Computed values

[TM] beta-O [R-3m], +2% biaxial strain in the (0001) plane: me* = 3.10 m_0
[rVV10] C4H9N7 [P2_1/m], under 6 GPa: me* = 2.82 m_0
[GGA-PBEsol] Tl5Br4I [C2/m], -1.5% biaxial strain in the (001) plane (remark: doubtful): me* = 0.29 m_0
[HSE] Ga4AlPN6 [R3] (remark: doubtful): me* = 0.49 m_0